amorphous SiO2 bearing 4.1 OH groups per square nanometer, Si atom (in C4H13N2Si; bonded to H and 2 N, and to O of the surface) of the adsorbed product of the step O-H* + SiH(NMe2)3 → O-SiH(NMe2)2* + HNMe2, adsorbate coverage of 0.69 per nm²; PBEsol ΔSCF on r2SCAN+rVV10 geometries (remark: not checked against measurements; one small patch, and a learned potential made the glass; the surface is metastable, as it has a lower form; the product may have lower forms); core-level Si 2p3/2 binding-energy shift (relative to Si bonded to H and 3 N in gaseous SiH(NMe2)3) 1.03 eV
hydroxylated m-HfO2(-111) slab with 2.3 singly coordinated and 2.3 bridge-bonded OH groups per nm² of surface, Si atom (bonded to 3 H and N, and to 2 O of the surface) of intact adsorbed trisilylamine, adsorbate coverage of 0.76 per nm²; PBEsol ΔSCF on r2SCAN+rVV10 geometries (remark: not checked against measurements); Si 2p3/2 XPS chemical shift vs. the Si atom bonded to 3 H and N in the free SiH3(NSi2H6) molecule -1.34 eV
(111) surface of iridium with 25% of its fcc hollows occupied by oxygen in a 2×2 superstructure, Si atom (bonded to N and 3 C; one of 2 alike) of intact adsorbed SiMe3(NHSiMe3), adsorbate coverage of 0.98 per nm²; RPBE ΔSCF on r2SCAN+rVV10 geometries (remark: not checked against measurements); core-level Si 2p3/2 binding-energy shift (relative to Si bonded to N and 3 C in gaseous SiMe3(NHSiMe3), after adding the adsorbate-free surface's work function) -0.50 eV
amorphous Al2O3 with 7.2 F per nm², Si atom (bonded to N and 3 C) of intact adsorbed SiMe3(NMe2), coverage 0.90 per nm²; HSE06 ΔSCF on r2SCAN+rVV10 geometries (remark: not checked against measurements; one small patch, and a learned potential made the glass; the surface is metastable, as it has a lower form; a bond of the surface opens); Si 2p3/2 core-level shift relative to Si bonded to N and 3 C in gas-phase SiMe3(NMe2) 1.52 eV